First-principles data

Crystal; Space group; Case; Method; Shear modulus [GPa]; Young's modulus [GPa]; experiment
Cr4CH2; Pbam; no spin; r²SCAN; 178; 441; -
Fe5Mn2; P-1, No. 2; -; r²SCAN; 60; 154; -
ScHf2TiGe2; P-4m2; -; r²SCAN; 77; 191; -
Al17ZnFe9; I4mm, No. 107; -; r²SCAN; 102; 240; -
chalcopyrite SnCdAs2; -; -; r2SCAN+rVV10; 25; 66; Young's modulus 75.3 GPa
KBa5Hf4OsReO18; P2/m; -; r²SCAN; 108; 269; -
Mn2PdGa8; P4/mmm; -; r²SCAN; 53; 132; -
TiMn2Ba4SbO11; I41md, No. 109; -; r²SCAN; 80; 197; -
Mn2Bi2O3S2; I4/mmm, No. 139; -; r2SCAN+rVV10; 44; 114; -
TaV3O8; C2; -; r2SCAN+U; 104; 270; -
AgMo3O14P2; P21/m, No. 11; -; r2SCAN+U; 24; 65; -
In3Ir12HfB2; P-4m2, No. 115; -; r²SCAN; 124; 324; -
BeB9O16H3; P1, No. 1; -; r²SCAN; 140; 321; -
Ti3Ru4Sb2; R3m; -; r²SCAN; 97; 251; -
ZnHf3C2; P63/mmc, No. 194; -; r²SCAN; 102; 252; -
Cs3K7BaSb4; R3m; -; r²SCAN; 10; 25; -
CdTi2Se4; Fd-3m; -; r²SCAN; 21; 58; -
SnScO2; R-3m, No. 166; -; r²SCAN; 58; 151; -
CrNbF6; I4/mmm; -; r2SCAN+U; 21; 56; -
CoMn3ZrSc; Cm, No. 8; -; r²SCAN; 70; 167; -
VSI; C2/m, No. 12; -; r2SCAN+rVV10; 19; 47; -
RuNaO3; R-3c, No. 167; -; r²SCAN; 81; 211; -
WMn3N4; P-43m, No. 215; -; r²SCAN; 54; 142; -
FeTlO2; R32, No. 155; -; r2SCAN+U; 27; 70; -